Simulation summary

Calculations on the (110) surface of cubic BAs in F-43m (15.3 Å film) with RPBE yield a surface energy σ of 1.3 J/m2.
With PBE, we obtain for an ordered PdGe0.5Si0.5(100) slab in P2_1, no. 4 (14.8 Å thick layer) (remark: doubtful: it includes the strain energy of another functional's geometry) a surface energy σ of 0.6 J/m2.
With PBE, we obtain for a NiAs-type VP(11-20) slab in P6_3/mmc, no. 194 (11.0 Å thick layer) a surface energy σ of 1.9 J/m2.
With LDA, we obtain for an ordered PtGe0.5Si0.5(010) slab in P2_1/m, no. 11 (5.5 Å thick layer) (remark: doubtful: it includes the strain energy of another functional's geometry) a surface energy σ of 1.6 J/m2.
With PBE, we obtain for the (110) surface of Ti2Cd in I4/mmm (10.1 Å film) a surface energy σ of 1.6 J/m2.
With LDA, we obtain for a CoSn2(101) slab in I4/mcm, no. 140 (6.1 Å thick layer) (remark: doubtful: it includes the strain energy of another functional's geometry) a surface energy σ of 1.0 J/m2.
With r²SCAN+rVV10, we obtain for an ordered In0.6Al0.4As(11-20) slab in R3m, no. 160 (4.2 Å thick layer) (remark: doubtful: it includes the strain energy of another functional's geometry) a surface energy σ of 0.6 J/m2.
With revPBE, we obtain for the (100) surface of Al5P4As in I-4 (17.6 Å film) (remark: doubtful: it includes the strain energy of another functional's geometry) a surface energy σ of 1.4 J/m2.
With PBEsol, we obtain for the (11-20) surface of PbCdSTe in R3m (8.5 Å film) (remark: doubtful: it includes the strain energy of another functional's geometry) a surface energy σ of 0.2 J/m2.
With Tersoff (force field), we obtain for a Si3C(110) slab in Imm2, no. 44 (16.1 Å thick layer) a surface energy σ of 2.2 J/m2.
Calculations on a Hf2Ta3C5(010) slab in Immm, no. 71 (4.5 Å thick layer) with PET-OMat-S (machine-learned potential) yield a surface energy σ of 1.6 J/m2.
With PET-MAD-S 1.6 (machine-learned potential), we obtain for the (0001) surface of Mo2P2O in R-3m (12.4 Å film) a surface energy σ of 0.9 J/m2.
With PET-OMat-S (machine-learned potential), we obtain for a delta-Al3Ni2(0001) slab (4.9 Å thick layer) a surface energy σ of 1.6 J/m2.
Calculations on a Cd2ZnS3(100) slab in C2, no. 5 (6.0 Å thick layer) with PBEsol yield a surface energy σ of 0.5 J/m2.
Calculations on a Ti2NbCN2(001) slab in Immm, no. 71 (9.1 Å thick layer) with SevenNet-0 (machine-learned potential) yield a surface energy σ of 2.4 J/m2.
With PBE, we obtain for a Heusler TiCo2Sn(110) slab in Fm-3m, no. 225 (8.5 Å thick layer) (remark: doubtful: it includes the strain energy of another functional's geometry) a surface energy σ of 1.7 J/m2.
Calculations on an YTh3(111) slab in Pm-3m, no. 221 (11.5 Å thick layer) with r2SCAN yield a surface energy σ of 1.0 J/m2.
With PBEsol, we obtain for a V2CO(11-20) slab in R-3m, no. 166 (8.8 Å thick layer) a surface energy σ of 2.5 J/m2.
With PBEsol, we obtain for a CdInAlO4(11-20) slab in R3m, no. 160 (8.3 Å thick layer) a surface energy σ of 0.9 J/m2.
With PBEsol, we obtain for the (10-10) surface of CsZrBr3 in P63/mmc (6.9 Å film) a surface energy σ of 0.1 J/m2.
Calculations on the (010) surface of NiSi in Pmmn (4.9 Å film) with LDA (VWN) (remark: doubtful: it includes the strain energy of another functional's geometry) yield a surface energy σ of 2.1 J/m2.
Calculations on an ordered TiSi0.5Ge0.5(010) slab in C2/m, no. 12 (3.6 Å thick layer) with r²SCAN+SOC (remark: doubtful: it includes the strain energy of another functional's geometry) yield a surface energy σ of 1.7 J/m2.
Calculations on the (110) surface of TiVGe2Si2 in F222 (4.1 Å film) with LDA (remark: doubtful: it includes the strain energy of another functional's geometry) yield a surface energy σ of 1.6 J/m2.
With LDA, we obtain for a HfPtSi(010) slab in Pnma, no. 62 (5.8 Å thick layer) (remark: doubtful: it includes the strain energy of another functional's geometry) a surface energy σ of 2.6 J/m2.